Calculations on Zr2Hf3Se10 [P-3m1] (+1% isotropic strain within the (0001) plane) with PBE+D3(BJ) (remark: without LO-TO splitting) yield a top zone-centre optical mode of 257 cm⁻¹.
Calculations on ZnK2C2O6 [R-3m] with MACE-MPA-0 (machine-learned potential) (remark: without LO-TO splitting) yield a top zone-centre optical mode of 1329 cm⁻¹.
Calculations on AlIn5P6 [Cm] with SevenNet-0 (machine-learned potential) (remark: without LO-TO splitting) yield a top zone-centre optical mode of 367 cm⁻¹.
Calculations on NiPtRu2 [P3m1] with SevenNet-0 (machine-learned potential) (remark: without LO-TO splitting) yield a top zone-centre optical mode of 261 cm⁻¹.